{"formula": "α-cristobalite SiO2(101) surface with 4.9 single silanols/nm²", "case": "etch step (*O)TiF3 + HF(g) + H2O(g) → *OH + H2O(g) + TiF4(g) (HF breaking the last Ti-O back bond, with H2O as the proton's relay; once the site has reacted with 2 HF; Ti in place of the reacting Si atom; the site also has a dative bond to *OH), simulation cell of 1.63 nm²", "xc": "rev-vdW-DF2//r²SCAN+rVV10", "remark": "not checked against measurements", "coadsorption energy E_coads of both reactant molecules (negative = bound) [eV]": -1.13, "reaction energy ΔEr (free reactants → free products) [eV]": 0.16, "overall reaction energy at the best site identified (reactants and products both separated) [eV]": 0.08, "reaction energy from separated reactants to adsorbed products [eV]": -1.44, "total desorption energy of the two gaseous products [eV]": 1.60}